First-principles data

tetragonal Al3W8C (P422) by HSE06 -> bulk modulus K 266 GPa
orthorhombic HfCu2Rb2S4 (C222), +3% uniaxial strain along [001], other dimensions held by HSEsol -> softest optical mode frequency at q = 0 (negative if unstable) 45.58 cm-1
β-Y2Si2O7, +0.75% biaxial strain in the (100) plane by r²SCAN -> theoretical minimum direct energy gap 5.446 eV
rhombohedral HfLa2MgO6 (R-3) by HSE06 -> volume per atom 13 Å3/atom
trigonal SnZrS2Te2 (P3m1), -0.75% uniaxial strain along [11-20] by rVV10 -> N(E) within ~0.2 eV of E_F 0.283 states/eV per atom, strain energy 0.355 meV/atom, uniaxial stress σ (positive in tension) -0.475 GPa
hexagonal Ga2TeS (P6_3mc), +2.4% biaxial strain in the (0001) plane by LDA -> theoretical minimum direct energy gap 0.664 eV
tetragonal NiV2Si2 (P4/mbm) by r2SCAN-L -> N(E) within ~0.2 eV of E_F 0.897 states/eV per atom
tetragonal GaAlTl2S4 (I-42m) by SevenNet-l3i5 (machine-learned potential) (remark: without LO-TO splitting) -> top zone-centre optical mode 423 cm-1
cubic H4NF (P-43m), +1.5% shear strain between [110] and [001] by r²SCAN -> strain energy 0.088 meV/atom, shear stress 0.325 GPa
monoclinic RhCoO4 (P2/m) by HSE06+D3(BJ) (remark: doubtful) -> theoretical band-gap energy 0.8 eV
SrCu2GeP (I4mm) by r²SCAN -> N(E) within ~0.2 eV of E_F 0.233 states/eV per atom, Drude plasma energy ħω_p averaged over directions 4.537 eV, bare in-plane plasma frequency ω_p,ab 4.797 eV, ω_p ∥ c 3.964 eV, direction-averaged resistivity scaling figure of merit (ρ_0λ) 18.73 10⁻¹⁶ Ω m², ab-plane ρ × λ 17.32 10⁻¹⁶ Ω m²
monoclinic SnHfGe2O8 (Cm) by HSE03 -> electron band mass 0.37 m0